DFT results

ordered Hf0.75Zr0.25S0.25Se1.75 (Cm), 2D sheet, 2L | PBE+D3(BJ) | ionization potential: 5.54 eV
K2PtC2 (P-3m1), (11-20) facet, 7.6-Å-thick slab | DFT (LDA) | ionization potential: 2.68 eV